According to r²SCAN on HSE06 geometries, aluminum on the nitrogen site in 2H-aluminium nitride (charge -1, spin 1/2, about Cs symmetry, nucleus: Al with 4 N at 1.86 to 1.90 Å, 4.84 Å from the atom with the most spin, mean of 2 alike) (remark: rough, as it's sensitive to the k-mesh; the isotropic part lacks core polarization) has a ²⁷Al isotropic hyperfine coupling constant of 13.3 MHz and an axial part b of the aluminum-27 hyperfine interaction (A∥ = A_iso + 2b) of 1.79 MHz.
At the HSE06 hybrid DFT level, chlorine substituting for oxygen complexed with a vacant aluminum site in α-aluminum(III) oxide (R-3c) (charge +1, spin 1/2, about C1 symmetry, nucleus: Al with 6 O at 1.81 to 2.01 Å, 1.92 Å from the atom with the most spin) (remark: the ground state is unsure; the isotropic part lacks core polarization) shows a ²⁷Al isotropic hyperfine coupling constant of -17.3 MHz and an axial part b of the aluminum-27 hyperfine interaction (A∥ = A_iso + 2b) of 0.93 MHz.